Simulation summary

Compound & Symmetry & Functional & Result & lab value \\
\hline
Tl$_2$ReOCl$_5$ & I4mm & r2SCAN+rVV10 & mean Tl Bader volume 29.1 Å³; mean Re Bader volume 12.2 Å³; mean O Bader volume 17.4 Å³; mean Cl Bader volume 26.6 Å³ & - \\
LiAcSbH & P3m1 & r²SCAN & antimony electric field gradient (V$_{zz}$) 1.12 ×10²¹ V/m²; EFG asymmetry parameter η at the Sb site 0.00; Sb quadrupolar coupling magnitude 14.6 MHz; highest Sb NQR frequency 4.39 MHz; hydrogen electric field gradient (V$_{zz}$) -0.083 ×10²¹ V/m²; EFG asymmetry parameter η at the H site 0.00 & - \\
PtCu$_2$Al$_6$ & Immm & r²SCAN & real part of the relative permittivity at 633 nm -9.1; ε$_2$ at 633 nm 3.9 & - \\
ScAmSe$_3$ & Cmcm & r²SCAN & net magnetization 1.20 μB per atom & - \\
Fr$_2$SeI$_4$ & I4/mmm & r2SCAN+rVV10 & ΔE(VB1–VB2) 0.25 eV & - \\
Pd$_2$PtAgAu$_4$ & P4/mmm & r²SCAN & mean net atomic charge of Pd from Bader analysis 0.07 e; mean net atomic charge of Pt from Bader analysis -0.15 e; mean net atomic charge of Ag from Bader analysis 0.28 e; mean net atomic charge of Au from Bader analysis -0.07 e & - \\
Sr$_2$CuF$_6$ & Pba2 & r2SCAN+U & mean net atomic charge of Sr from Bader analysis 1.73 e; mean net atomic charge of Cu from Bader analysis 1.42 e; mean net atomic charge of F from Bader analysis -0.81 e & - \\
HgSe & Pnma & r2SCAN+rVV10 & E above hull 46 meV per atom; cohesive energy (E$_{coh}$) 1.93 eV atom⁻¹; density 8.48 g cm⁻³; heat of formation with spin-orbit effects included -0.219 eV atom⁻¹ & HgSe (F-43m): cohesive energy = 80 kcal/mol, formation enthalpy = -59.5 kJ/mol (298 K); HgSe (sphalerite, F-43m): density = 8.25 g/cm³ \\
Mg2FeTeO6 & P1 & r2SCAN+U & formation enthalpy -2.08 eV atom⁻¹ & - \\
TiNb2Bi & Cmcm & r²SCAN & Bi quadrupolar coupling magnitude 79.4 MHz; highest Bi NQR frequency 12.5 MHz & - \\
rubidium potassium protactinium iodide (RbK2PaI8) & P2/m, monoclinic & r2SCAN+rVV10 & mean net atomic charge of Rb from Bader analysis 0.84 e; mean net atomic charge of K from Bader analysis 0.82 e; mean net atomic charge of Pa from Bader analysis 2.15 e; mean net atomic charge of I from Bader analysis -0.58 e & - \\
GaSiAsTe & P3m1 & r2SCAN+rVV10 & formation enthalpy -0.18 eV atom⁻¹ & - \\